Calculated properties

Q: What does PBE+D3 give for K3LiBr4 in Pm-3m (remark: doubtful: the cell and its end members may not have kept one structure)?
A: The energy of mixing from LiBr and KBr in the Fm-3m structure is 97.40 meV/atom.